We ran rev-vdW-DF2 on the band of the umbrella of CH3 bonded to Al (one mode per cell) at the reacting site after the step AlMe3 → AlMe2* + Me* on adsorbate-free Rh(111) (simulation cell of 1.0 nm²) (remark: such values missed their lab check in r2SCAN+rVV10; the product may have lower forms) and found that its harmonic wavenumber is 1167 cm^-1.
When the band of the Ir-H stretch of IrH bonded to 9 Ir and Si (one mode per cell) at the reacting site before the step SiH3* → SiH2* + H* (earlier: SiH4 dissociates at its bond to H) on bare Ir(111) (1.0 nm² cell) is calculated with r2SCAN+rVV10 (remark: such values missed their lab check in r2SCAN+rVV10; one H had left the Si atom beforehand, which the equation doesn't show), the harmonic wavenumber is 2108 cm^-1, the band position with Morse anharmonic correction is 2029 cm^-1 and the ω_harm (D in place of H) is 1494 cm^-1.
We ran rev-vdW-DF2 on the band of the bend of SiH bonded to two Cl and N (mixed with the bend of NH bonded to two Si; the higher in wavenumber of 2 such; one mode per cell) at the reacting site after the step N-H* + SiHCl3 → N-SiHCl2* + HCl on β-Si3N4(0001) with NH2 and NH coverages of 6.0 and 6.0 nm⁻² (simulation cell of 1.5 nm²) (remark: such values missed their lab check in r2SCAN+rVV10; the product may have lower forms) and found that its harmonic wavenumber is 811 cm^-1.
When substitutional Cd on the In site complexed with antisite P on the In sublattice (Cd_In–P_In) in InP (charge +1, Cs symmetry, local vibrational mode: the 3rd highest of 9 found about its light atoms) is calculated with RPBE at r2SCAN's lattice (remark: further local modes may be missing), the harmonic frequency calculated in the 64-atom host supercell with one k-point is 377 cm^-1.
We ran r2SCAN on substitutional La on the Hf site complexed with substitutional Si on the Hf site (La_Hf–Si_Hf) in monoclinic HfO2 (charge -1, C1 symmetry, local vibrational mode: the 2nd highest of 3) (remark: its lab check passed, but had no case like this; the structure may be metastable in r2SCAN) and found that its harmonic wavenumber is 884 cm^-1, its harmonic LVM frequency ω with ³⁰Si instead of ²⁸Si as the defect Si atom is 876 cm^-1 and its ¹⁸O-labelled mode wavenumber in the harmonic approximation (label replacing one ¹⁶O at 1.66 Å from the Si of the defect) is 866 cm^-1.
We ran rev-vdW-DF2 on the band of the bend of OH bonded to Si (mixed with the Si-O stretch of OH bonded to Si; the 2nd highest in wavenumber of 3 such; one mode per cell) at the reacting site before the step O-H* + (O)2Hf(NEtMe)2* → (O)3Hf(NEtMe)* + HNEtMe (earlier: Hf(NEtMe)4 binds at O-H and loses NEtMe as HNEtMe, then the grafted group loses NEtMe as HNEtMe to another O-H) on a-SiO2 terminated by OH at an areal density of 4.1 nm⁻² (simulation cell of 1.5 nm²) (remark: such values missed their lab check in r2SCAN+rVV10; one small patch, and a learned potential made the glass) and found that its harmonic wavenumber is 1044 cm^-1.
When the band of the antisymmetric deformation of SiH3 bonded to Si (2 modes per cell) at the reacting site after the step Si2H6(g) → Si2H5* + H* (at two neighbouring top atoms (bare Si and bare Si)) on otherwise hydrogen-terminated Si(111) surface (simulation cell of 1.2 nm²) is calculated with r2SCAN+rVV10 (remark: the product may have lower forms), the ω_harm (intensity-weighted mean) is 943 cm^-1 and the ω_harm (D in place of H) is 676 cm^-1.
When C on N's site next to Li on Al's site in wurtzite AlN (P63mc) (charge -2, C3v symmetry, local vibrational mode: the only one, mostly of atoms other than the defect's C and Li, in a phonon gap) is calculated with PBEsol at r2SCAN's lattice (remark: its lab check passed, but had no case like this), the harmonic wavenumber is 581 cm^-1.
When substitutional Li on the Ga site complexed with substitutional Si on the Ga site (Li_Ga–Si_Ga) in monoclinic Ga2O3 (charge -1, at a 4-fold site of Ga and a 6-fold site of Ga, C1 symmetry, local vibrational mode: the 2nd highest of 4, mainly a stretch of O-Si) is calculated with HSE06 at r2SCAN's lattice (remark: its lab check passed, but had no case like this), the harmonic wavenumber is 880 cm^-1.
When H in an interstitial position complexed with H in an interstitial position (H_i–H_i) in 3C-CSi (F-43m, No. 216) (3C polytype, charge 0, Cs symmetry, local vibrational mode: the 5th highest of 5, in a phonon gap) is calculated with r2SCAN (remark: its lab check passed, but had no case like this), the harmonic wavenumber is 700 cm^-1, the harmonic LVM frequency ω after D substitution of both H atoms in the defect is 674 cm^-1 and the harmonic LVM frequency ω with ¹³C instead of ¹²C at one C neighbor 1.08 Å from the defect H atom is 688 cm^-1.
When antisite As on the B sublattice complexed with H in an interstitial position (As_B–H_i) in cubic AsB (F-43m, No. 216) (charge -1, C3v symmetry, local vibrational mode: the 2nd highest of 2, a bend or wag of H across its bond to As, 2-fold degenerate) is calculated with RPBE at r2SCAN's lattice, the harmonic frequency calculated in the 64-atom host supercell with one k-point is 935 cm^-1.
We ran PBEsol at r2SCAN's lattice on Hf on Y's site next to interstitial O in cubic Y2O3 (Ia-3) (charge -1, C1 symmetry, local vibrational mode: the highest of 3, mainly a stretch of Hf-O) (remark: its lab check passed, but had no case like this) and found that its harmonic wavenumber is 660 cm^-1.
When the band of the O-H stretch of hydrogen-bonded OH bonded to two Al (the higher in wavenumber of 2 such; one mode per cell) at the reacting site before the step O-SiMe3* + AlMe3 → O-AlMe2* + SiMe4 (earlier: SiMe3(NMe2) binds at O-H and loses NMe2 as HNMe2) on hydroxylated α-Al2O3(0001) surface with 15.3 bridging OH groups per nm² (simulation cell of 1.4 nm²) is calculated with PBEsol (remark: such values missed their lab check in r2SCAN+rVV10), the harmonic wavenumber is 3674 cm^-1.
We ran rev-vdW-DF2 on the band of the in-plane vibration of H bonded to three Ru (2 modes per cell) at the reacting site after the step Et* → CH2=CH2* + H* (earlier: Et is adsorbed alone) on bare Ru(0001) (1.0 nm² cell) (remark: such values missed their lab check in r2SCAN+rVV10; the product may have lower forms) and found that its ω_harm (intensity-weighted mean) is 822 cm^-1.
We ran r2SCAN on substitutional Mg on the Ga site complexed with substitutional Si on the Ga site (Mg_Ga–Si_Ga) in GaN (charge 0, C1 symmetry, local vibrational mode: the 6th highest of 9, mostly of atoms other than the defect's Si, in a phonon gap) (remark: its lab check passed, but had no case like this) and found that its harmonic wavenumber is 514 cm^-1.
When substitutional Cl on the Te site complexed with substitutional P on the Te site (Cl_Te–P_Te) in TeZn (charge 0, Cs symmetry, local vibrational mode: the 6th highest of 9, mostly of atoms other than the defect's P and Cl, in a phonon gap) is calculated with r2SCAN (remark: its lab check passed, but had no case like this), the harmonic wavenumber is 150 cm^-1 and the harmonic mode frequency, ³⁵Cl/³⁷Cl isotopic substitution at the defect's Cl is 150 cm^-1.
When the band of the Hf-O stretch of OH bonded to Hf and two La (mixed with the skeletal bend at La bonded to eight O; one mode per cell) at the reacting site after the step O-HfCl3* + H2O → O-HfCl2(OH)* + HCl (earlier: HfCl4 binds at O-H and loses Cl as HCl) on hydroxylated hexagonal La2O3(0001), with 10.0 OH per nm² (1.2 nm² cell) is calculated with r2SCAN+rVV10 (remark: such values missed their lab check in r2SCAN+rVV10; one of several forms of this termination; the product may have lower forms; less sure, as it couples to atoms that were held), the harmonic wavenumber is 472 cm^-1.
We ran PBEsol on Si on a lattice site complexed with Li in an interstitial position (Si_Ge–Li_i) in Ge (at the measured lattice, charge +1, C2v symmetry, local vibrational mode: the 3rd highest of 6) and found that its harmonic frequency calculated in the 64-atom host supercell with one k-point is 363 cm^-1.
We ran r2SCAN+rVV10 on the band of the symmetric Mo-N stretch of N bonded to two C and two Mo (mixed with the motion of the slab's own bonds; one mode per cell) at the reacting site before the step NMe2* + H* → HNMe2 (earlier: HNMe2 dissociates at a bond to H) on adsorbate-free Mo(110) (simulation cell of 1.1 nm²) (remark: such values missed their lab check in r2SCAN+rVV10) and found that its harmonic wavenumber is 320 cm^-1 and its ω_harm (D in place of H) is 295 cm^-1.
When substitutional P on the Te site complexed with a Te vacancy (P_Te–V_Te) in CdTe (charge +1, Cs symmetry, local vibrational mode: the 2nd highest of 4 found about its light atoms) is calculated with RPBE at r2SCAN's lattice, the harmonic frequency calculated in the 64-atom host supercell with one k-point is 313 cm^-1.
We ran RPBE on substitutional Cl on the S site complexed with substitutional O on the S site (Cl_S–O_S) in molybdenite (MoS2) (P6_3/mmc, No. 194) (2H polytype, at the measured lattice, charge +1, C3v symmetry, local vibrational mode: the 2nd highest of 3, 2-fold degenerate) and found that its harmonic wavenumber is 490 cm^-1.
We ran r2SCAN on Zr on Sc's site next to interstitial H in cubic Sc2O3 (Ia-3) (charge 0, C1 symmetry, local vibrational mode: the 2nd highest of 3) and found that its harmonic wavenumber is 1277 cm^-1, its harmonic frequency calculated in the 80-atom host supercell with one k-point is 1323 cm^-1 and its harmonic wavenumber with deuterium substituted for the hydrogen atom of the defect is 919 cm^-1.
We ran PBEsol at r2SCAN's lattice on substitutional N on the O site complexed with substitutional Sc on the Zr site (N_O–Sc_Zr) in monoclinic O2Zr (P2_1/c, No. 14) (charge +4, at a 3-fold site of O, C1 symmetry, local vibrational mode: the 2nd highest of 2) (remark: its lab check passed, but had no case like this; the structure may be metastable in r2SCAN) and found that its harmonic frequency calculated in the 72-atom host supercell with one k-point is 876 cm^-1.
We ran PBEsol at r2SCAN's lattice on an O vacancy complexed with H in an interstitial position (V_O–H_i) in rutile GeO2 (charge +1, C2v symmetry, local vibrational mode: the 3rd highest of 3) (remark: the H fills the vacancy) and found that its harmonic wavenumber is 873 cm^-1.